{"compound": "(110)-oriented Ru2RhNi2Al5 surface", "space_group": "P4mm", "system": "thickness t = 8.4 Å", "method": "PET-OMat-S (machine-learned potential)", "surface energy [J/m^2]": 1.83}